Computed values

## In2ICl, freestanding sheet
PBE results
remark: doubtful: the cell and its end members may not have kept one structure
energy of mixing from InI and InCl as such sheets: 29.96 meV/atom